Simulation summary

According to LC-ωPBE-D3(BJ)/SMD//B3LYP-D4, the aqueous Si(SiH3)F2-SiH3 + H3O⁺ reaction (acid hydrolysis of the Si–Si bond in a cluster model of silicon) (3 further explicit waters, etchant at 1 mol/L, direct path with no adduct) (remark: this method missed its lab check; probably too high, as the hydronium must stay beside the bond) has a ΔG(separated reactants → reactant complex) at 25 °C of 38.3 kJ mol⁻¹, a Gibbs energy of the transition state relative to the separated reactants (Si-O forms, Si-Si breaks and H transfer, 25 °C) of 167.6 kJ/mol and a ΔGPC relative to isolated reactants (T = 25 °C) of -64.5 kJ mol⁻¹.